DFT results

When the reaction N-H* + HfCp2Cl2 → N-Hf(C5H5)2Cl* + HCl (HfCp2Cl2 = dichlorobis(cyclopentadienyl)hafnium) on non-crystalline Si3N4 with 4.3 surface NH2 and 4.3 surface NH per square nanometer (A = 1.16 nm², P = 10 Pa) is calculated with transition-state theory on HSE06-D3(BJ)//r2SCAN+rVV10 (remark: r2SCAN+rVV10 missed its lab check on sticking probabilities; its edge-sharing tetrahedra may be unusually reactive; one patch of a glass that a learned potential made; the adsorbed and transition states count from slightly different forms of the surface; the adsorbed by-product has given its proton to another atom; the slab has a lower form), the base-10 logarithm of the per-site net rate in s⁻¹ at 150 °C, assuming no competing reactions is -2.0, the base-10 logarithm of the per-site net rate in s⁻¹ at 250 °C, assuming no competing reactions is -1.4, the base-10 logarithm of the per-site net rate in s⁻¹ at 350 °C, assuming no competing reactions is -1.2 and the base-10 logarithm of the per-site net rate in s⁻¹ at 450 °C, assuming no competing reactions is -1.2. When the reaction O-H* + AlCl3 → O-AlCl2* + HCl at a full inhibitor layer of (dimethylamino)trimethylsilane (bound by SiMe3(NMe2) + H* → SiC3H9* + C2H7N; 0.7 per nm²) on methylated amorphous SiO2 with 2.8 × 10¹⁴ Si-CH3/cm² and 1.4 × 10¹⁴ OH/cm² (SiOCH model) (slab cell with a surface area of 1.45 nm²) is calculated with rev-vdW-DF2//r2SCAN+rVV10 (remark: not checked against measurements; from a constrained structure, not a true saddle; one patch of a glass that a learned potential made; the slab may have a lower form), the apparent activation energy relative to the separated reactants is 0.70 eV, the ΔE‡ (from the adsorbed state) is 1.74 eV and the transition-state energy difference between the inhibited and uninhibited surfaces (inhibited − uninhibited, each at its best site) is 1.27 eV. When a Ga atom (neighbours O at 1.82, 1.86 and 1.91 Å; nearest metal Zn at 2.87 Å; 2.62 Å from the defect) with the most spin in its sphere at an O vacancy holding one H (charge 0; as H on metal; the missing O was bonded to 1 In, 1 Ga and 2 Zn; nearest metals Ga at 1.8 Å, Zn at 2.1 Å, In at 2.4 Å, Zn at 2.6 Å and Ga at 2.6 Å) in amorphous InGaZnO4 cooled from the melt at 270 K/ps is calculated with HSE06 on r2SCAN geometries (remark: a learned potential made the glass; this form is never the stable one in HSE06), the local s spin magnetization inside the PAW sphere is 0.060 electrons, the np↑ − np↓ within the atomic PAW sphere is 0.089 electrons and the on-site d spin population (PAW sphere) is 0.014 electrons. We ran rev-vdW-DF2 on cyclo[C(CC)CHCHCHCHCH]* + * → cyclo[C(CC)CCHCHCHCH]* + H* over Ru(10-15) (remark: this method missed its lab check) and found that its forward barrier Ea,fwd, referenced to the adsorbed reactant is 0.72 eV. We ran r2SCAN on r2SCAN+rVV10 geometries on a C atom (bonded to H, C and N; C-C 1.37 Å, C-N 1.37 Å) of intact adsorbed pyrrole on clean α-Al2O3(0001) surface (surface coverage 0.73 nm⁻²) and found that its ground-state Bader charge of C is 0.34 e, its net Bader charge of the core-ionized carbon atom, core-hole charge included is -0.74 e and its extra electrons in the adsorbate's Bader volumes with the core hole relative to the ground state (overestimate of charge transfer) is 0.11. We ran RPBE//rev-vdW-DF2 on the reaction HCHO* → CH2* + O* on Al-terminated RuAl(100) (remark: not checked against measurements) and found that its reaction energy for separately adsorbed reactants and products is -0.44 eV. When a C atom (in C8H10O2Ru; bonded to 3 C and Ru; one of 2 alike) of the adsorbed product of the step Ru(dmbd)(CO)3 → Ru(dmbd)(CO)2* + CO* (dmbd = 2,3-dimethylbutadiene) on clean Rh(111) surface (surface coverage 1.01 nm⁻²) is calculated with PBEsol ΔSCF on r2SCAN+rVV10 geometries (remark: its lab check passed, but had no case like this; the product may have lower forms; a charge-transfer final state, so the main line may lie higher), the C 1s binding energy (referenced to the Fermi level, calibrated to one measured line) is 284.52 eV. When SiH2(NMe2)2 adsorbed on bare Ge(100), with buckled dimers (p(2×2)) (molecularly adsorbed at 0.78 per nm²) is calculated with r2SCAN+rVV10, the min. d(N–Ge), adsorbate N to surface Ge is 2.17 Å, the largest adsorption-induced change in Si-N bond length is 0.089 Å, the largest adsorption-induced change in C-N bond length is 0.048 Å and the largest adsorption-induced change in Si-H bond length is -0.022 Å. When gaseous CuS (name: copper monosulfide) is calculated with binary-encounter-Bethe (BEB) theory on Hartree-Fock orbitals with an ωB97M-V threshold (remark: not checked against measurements; Hartree-Fock's electronic state may differ from DFT's), the total electron-impact ionization cross section Q_ion(10 eV) is 0.286 Å², the total electron-impact ionization cross section Q_ion(12 eV) is 1.01 Å², the total electron-impact ionization cross section Q_ion(15 eV) is 2.05 Å², the total electron-impact ionization cross section Q_ion(20 eV) is 3.56 Å², the total electron-impact ionization cross section Q_ion(30 eV) is 5.44 Å² and the total electron-impact ionization cross section Q_ion(50 eV) is 6.87 Å². When a surface Ti atom (bonded to 5 N, and to Pt of the adsorbate; 0.2 Å above the adsorbate-free surface's top heavy atom) beside intact adsorbed Pt(MeCp)Me3 on clean (100) surface of TiN (surface coverage 0.86 nm⁻²) is calculated with RPBE ΔSCF on r2SCAN+rVV10 geometries (remark: its lab check passed, but had no case like this; partly dissociated, with a bond stretched by over 18%; its calibration, in a metal, may not carry over), the Ti 2p3/2 binding energy (referenced to the Fermi level, calibrated to one measured line) is 455.36 eV. When the reaction SiH3CH3(g) → SiH3* + CH3* (dissociative adsorption) at the two atoms of one dimer (bare Si and bare Si) on otherwise Cl-passivated Si(001)-(2 × 1) surface (lateral cell size 2.36 nm²) is calculated with r2SCAN+rVV10, the Si-Si distance at the transition state (a bond that the reaction forms) is 2.81 Å, the TS bond length of the new C-Si bond is 2.09 Å, the saddle-point distance R(Si···C) of the bond broken in the reaction is 2.08 Å and the lower bound on the magnitude of the TS imaginary frequency is 265 cm⁻¹. When dichlorobis(cyclopentadienyl)hafnium adsorbed on a full inhibitor layer of (dimethylamino)trimethylsilane (bound by SiMe3(NMe2) + H* → SiC3H9* + C2H7N; 2.5 per nm²), less one molecule per cell, on non-crystalline HfO2 with 6.7 surface OH groups per square nanometer (slab cell with a surface area of 1.19 nm²) is calculated with transition-state theory on optB88-vdW//r2SCAN+rVV10 (remark: not checked against measurements; one patch of a glass that a learned potential made; with estimated vibrations), the activation energy for molecular desorption from the Arrhenius equation at 250 °C is 1.19 eV, the log10 k_des (k_des in s⁻¹) for desorption of the intact molecule at 150 °C is 3.4, the log10 k_des (k_des in s⁻¹) for desorption of the intact molecule at 250 °C is 6.1 and the log10 k_des (k_des in s⁻¹) for desorption of the intact molecule at 350 °C is 8.0. When L12 Pt3Zn (space group Pm-3m) is calculated with r2SCAN+rVV10//rev-vdW-DF2 (remark: not checked against measurements), the enthalpy of formation is -0.4 eV/atom. When the reaction Y(NH3)2* + 3 F* → Y vacancy + YF3(NH3)2(g) at a top Y atom (originally bonded to 8 F) on YF3(010) (1.66 nm² cell) is calculated with RPBE//r2SCAN+rVV10 (remark: not checked against measurements; a state may be metastable), the etch product desorption energy is 1.51 eV. We ran RPBE//rev-vdW-DF2 on the elementary step N(CH3)2* + * → CH3NCH2* + H* on TaSi2(10-12) with Si termination (remark: not checked against measurements) and found that its reaction energy for separately adsorbed reactants and products is 0.33 eV. When the isolated neutral H–Rh diatomic system (putative electronic ground state) is calculated with scalar-relativistic r2SCAN, the excitation energy from the lowest to the next electron configuration found at 0.05 Å is 0.69 eV, the excitation energy from the lowest to the next electron configuration found at 0.07 Å is 0.57 eV, the excitation energy from the lowest to the next electron configuration found at 0.1 Å is 0.42 eV, the excitation energy from the lowest to the next electron configuration found at 0.125 Å is 0.36 eV, the excitation energy from the lowest to the next electron configuration found at 0.15 Å is 0.34 eV and the excitation energy from the lowest to the next electron configuration found at 0.2 Å is 0.31 eV. When Co(0001)-supported Pd5 cluster (energetically preferred flat adsorption geometry) is calculated with RPBE, the min. d(Pd–Pd), intracluster is 2.76 Å, the distance to the nearest surface Co atom is 2.52 Å, the overall charge state of the cluster from Bader charge analysis is -1.00 e, the net Hirshfeld spin moment of the cluster is 1.5 μ_B and the adhesion energy relative to the free cluster frozen in its supported geometry (positive = bound) is 9.64 eV. We ran optB88-vdW//rev-vdW-DF2 on the reaction CH3C(CH)NC(CH3)NC(CH2)CH2* + O* → CH3C(C)NC(CH3)NC(CH2)CH2* + OH* on Cu(111) (remark: the same calculation in rev-vdW-DF2 missed its lab check) and found that its Ea relative to separately adsorbed reactants is 1.36 eV. When an unsupported 1.78-nm-thick nanosheet with (110) faces, made of molybdenum (Mo) (space group Im-3m) (8 atomic planes, ordered array of 7.1 H adatoms per nm² on the upper surface) is calculated with r2SCAN, the relaxed d_1,2 (top layer = 1) is 2.165 Å, the relaxed d_2,3 (top layer = 1) is 2.241 Å and the relaxed d_3,4 (top layer = 1) is 2.233 Å. When silicon on the silver sublattice at the γus configuration for (111) slip by 1/6[11-2] in silver (Ag) (space group Fm-3m) is calculated with RPBE on r2SCAN geometries (remark: not checked against measurements), the E_seg at the site nearest the fault plane, negative for binding is -0.034 eV. When the reaction H2O(g) → OH* + H* (dissociative adsorption; OH goes to the Si atom and H to the Ge atom) at the two atoms of one dimer (bare Si and bare Ge) on clean Si(001) 2×1 (lateral cell area of 2.36 nm²) is calculated with transition-state theory on r2SCAN+rVV10 (remark: this method missed its lab check on barriers), the log10 of the surface reaction rate constant in s⁻¹, starting from the adsorbed state, at 1000 °C is 11.0. We ran r2SCAN on silicon-doped ZrO2 in the polar Pca2_1 phase, Si on 6.25% of cation sites (epitaxially strained to the (001) plane of the polar phase at +2% biaxial strain, in its own lowest-energy orientation, single Zr30Si2O64 SQS) (remark: not checked against measurements; the best-oriented polar phase is strongly distorted) and found that its shortest lattice parameter of the pseudocubic cell is 5.015 Å, its intermediate-length cell edge in the pseudocubic setting is 5.161 Å and its long-axis lattice parameter of the pseudocubic cell is 5.435 Å. We ran RPBE + dilute-defect thermodynamics on Al2Y (space group Fd-3m) (0.2 at% Y above stoichiometry) (remark: the same calculation in r2SCAN missed its lab check on diffusion in compounds) and found that its Ea,eff(V_Al, 300 °C), formation plus migration is 1.74 eV, its Ea,eff(V_Y, 300 °C), formation plus migration is 3.33 eV, its total effective activation energy Q for diffusion by the Al antisite/vacancy defect pair at 300 °C, sum of formation and migration terms is 7.54 eV, its total effective activation energy Q for diffusion by the Y antisite/vacancy defect pair at 300 °C, sum of formation and migration terms is 1.78 eV, its effective activation energy for divacancy-mediated diffusion at 300 °C (formation + migration) is 4.24 eV and its effective activation energy for diffusion via the Al interstitial at 300 °C (formation + migration) is 4.37 eV. We ran harmonic transition-state theory on optB88-vdW//rev-vdW-DF2 on the reaction Ta(CH3)3Cl2* → Ta(CH3)3Cl* + Cl* on Al-terminated Al3Ta(110) (remark: the same calculation in rev-vdW-DF2 missed its lab check on barriers) and found that its log₁₀(k_−1/s⁻¹), reverse step, per site with θ = 1 for each reacting adsorbate, T = 300 °C is -1.8 and its log10 of the probability of reaction per surface impingement from the gas at 300 °C is -1.3. We ran ωB97M-V/C-PCM//B3LYP-D4 on the aqueous oxidation of the Ge-Si bond of Ge(OSiH3)3-SiH3 (a cluster model of SiGe under its native oxide) by HO2⁻ (3 further explicit waters, etchant at 1 mol/L, multistep oxidation) (remark: this method missed its lab check) and found that its product-complex free energy at 25 °C, referenced to the free reactants is -484.7 kJ/mol. When the surface dissociation step Al(CH2CHCH2)Cl* + * → Al(CH2CHCH2)* + Cl* on Al/Ni-terminated NiAl(110) is calculated with rev-vdW-DF2 (remark: this method puts whole depositions too far uphill), the reaction energy for separately adsorbed reactants and products is 0.56 eV. When a free-standing (101) film of 8 cation layers cut from polar orthorhombic (Pca21) ZrO2 (polar axis c, at -1.5% biaxial strain, with 1 × (OH⁻ added on the positive face and H⁺ added on the negative face) per 36 Å² cell) is calculated with r2SCAN on r2SCAN+rVV10 geometries (remark: not checked against measurements), the surface energy σ (mean of both faces, relative to the equally strained crystal and free H2O at 0 K) is 1.1 J m-2, the energy relative to the bulk monoclinic (P21/c) phase without strain and free H2O at 0 K is 396.4 meV per cation and the E_bulk(parent crystal, same strain) − E_bulk(monoclinic P21/c, unstrained) is 73.8 meV per cation. When the gas-phase dissociative electron attachment e⁻ + V(NEtMe)3 → V(NEtMe)2 + NEtMe⁻ is calculated with PBE0-D3(BJ)//ωB97X-D3(BJ) (remark: not checked against measurements), the Eth (thermochemical, 0 K) is 2.51 eV. We ran LAK on r2SCAN geometries on an In atom (with a share of the trapped electrons; neighbours O at 2.14, 2.14, 2.16 and 2.16 Å; nearest metal In at 2.80 Å; 3.5 Å from the defect) at interstitial H (charge -1; as a hydroxyl; nearest metals In at 2.5 Å, In at 2.8 Å, In at 2.8 Å, In at 3.1 Å and In at 3.4 Å) in amorphous In-Zn oxide (In:Zn = 2:1) (remark: such values missed their lab check, which had only other elements; a learned potential made the glass; metals trap two of the electrons, and in HSE06 such forms are almost never as stable as charge +1; includes a lasting rearrangement of the glass; the sign means little, as η is near 1) and found that its ¹¹⁵In quadrupolar coupling constant C_Q is -173 MHz and its quadrupolar asymmetry parameter ηQ is 0.93. When the reaction SiCl2(g) → SiCl2* (addition to dangling bonds; the Si atom bridges the two sites) at an atom of a step's edge and the lower terrace's nearest (bare Si and bare C) on otherwise H-covered 4H-SiC(000-1) with bilayer steps (2.62 nm² cell) is calculated with r2SCAN+rVV10 (remark: this method missed its lab check on barriers; a barrierless path may exist), the transition-state energy relative to the adsorbed state is 0.10 eV, the TS energy vs. separated reactants is -1.69 eV and the reverse activation barrier Ea(rev) is 2.40 eV. We ran harmonic transition-state theory on rev-vdW-DF2 on SiH3CH3* → CH3* + SiH3* on Si-terminated NbSi2(10-12) (remark: this method missed its lab check on barriers) and found that its log10 of the rate constant of the forward reaction in s⁻¹ at 200 °C is -0.1, its log10 of the rate constant of the forward reaction in s⁻¹ at 300 °C is 2.1, its log10 of the rate constant of the forward reaction in s⁻¹ at 400 °C is 3.7, its log₁₀(k_−1/s⁻¹), reverse step, per site with θ = 1 for each reacting adsorbate, T = 300 °C is -1.0 and its log10 of the probability of reaction per surface impingement from the gas at 300 °C is -7.2. We ran TASK on r2SCAN geometries on Ge (Fd-3m) with Al on 1.56% of the Ge sites (6.8×10²⁰ cm⁻³) (periodic array of neutral dopants, at the undoped r2SCAN lattice, no spin-orbit coupling, conduction band edge taken at L) (remark: not checked against measurements) and found that its change in VBM energy due to doping, with the host atom cores as reference is 0.078 eV, its fraction of spectral weight preserved at the valence band edge is 98 %, its Al share of the VB edge is 1.2 %, its change in CBM energy due to doping, with the host atom cores as reference is 0.070 eV, its spectral weight PKm(k) of the conduction band edge state is 96 % and its aluminum character of the conduction band edge is 0.5 %.